Calculated properties

transition-state theory on rev-vdW-DF2//r²SCAN+rVV10 (no better than guessing on published processes) predicts that the initial uptake of TiBr4 with no inhibitor on bare TiN(100) surface relative to an amorphous Si3N4 surface with NH2 and NH densities of 4.3 and 4.3 nm⁻² (precursor partial pressure 10 Pa) (remark: this method missed its lab check on sticking probabilities; first steps on ideal surfaces, not a film's selectivity; one patch of a glass that a learned potential made; the slab has a lower form; this approach missed its lab check on selectivity; uptake on TiN(100) may be too high) has a lg of the uptake rate on TiN(100) relative to that on Si3N4, at 250 °C of 0.7, a lg of the uptake rate on TiN(100) relative to that on Si3N4, at 400 °C of 1.5 and a lg of the uptake rate on TiN(100) relative to that on Si3N4, at 550 °C of 2.0.